{"compound": "NbRh₄Ge(001) surface", "space_group": "P4/mmm", "method": "DFT (r2SCAN)", "r²SCAN adsorption energy E_ads of molecularly adsorbed H₂O [eV]": -0.21}
{"compound": "Hg₅Zr₁₁N₇(0001) surface", "space_group": "R3m", "method": "DFT (r2SCAN)", "r²SCAN adsorption energy E_ads of molecularly adsorbed H₂O [eV]": -0.27}
{"compound": "LiPt₄CuZnAl(112) surface", "space_group": "P4/mmm", "method": "DFT (r2SCAN)", "r²SCAN adsorption energy E_ads of molecularly adsorbed H₂O [eV]": -0.64}
{"compound": "Zr₉Sn₄N₆(0001) surface", "space_group": "R3̄m", "method": "DFT (r2SCAN)", "r²SCAN adsorption energy E_ads of molecularly adsorbed H₂O [eV]": -0.11}
{"compound": "Ta₃Al₂C₂(0001) surface", "space_group": "R3̄m", "method": "DFT (r2SCAN)", "r²SCAN adsorption energy E_ads of molecularly adsorbed H₂O [eV]": -0.88}
{"compound": "HfNb2O6", "space_group": "P42/mnm", "system": "(110) surface", "method": "DFT (r2SCAN)", "r²SCAN adsorption energy E_ads of molecularly adsorbed H₂O [eV]": -1.14}
{"compound": "τ-boride Ni₂₁B₆Sb₂(111) surface", "method": "DFT (r2SCAN)", "r²SCAN adsorption energy E_ads of molecularly adsorbed H₂O [eV]": -0.60}
{"compound": "Ir₆ZnGa₅(100) surface", "space_group": "Immm", "method": "DFT (r2SCAN)", "r²SCAN adsorption energy E_ads of molecularly adsorbed H₂O [eV]": -0.37}
{"compound": "LiMgMnIn₁₃GaAs₁₆(011̄) surface", "space_group": "P1", "method": "DFT (r2SCAN)", "r²SCAN adsorption energy E_ads of molecularly adsorbed H₂O [eV]": -1.06}
{"compound": "Co₃GeSi₂(100) surface", "space_group": "P2₁", "method": "DFT (r2SCAN)", "r²SCAN adsorption energy E_ads of molecularly adsorbed H₂O [eV]": -0.60}
{"compound": "Ni₂Pt₉CuZn₃Al(011) surface", "space_group": "Pmmm", "method": "DFT (r2SCAN)", "r²SCAN adsorption energy E_ads of molecularly adsorbed H₂O [eV]": -0.62}
{"compound": "TaMoBC(010) surface", "space_group": "Cmcm", "method": "DFT (r2SCAN)", "r²SCAN adsorption energy E_ads of molecularly adsorbed H₂O [eV]": -0.84}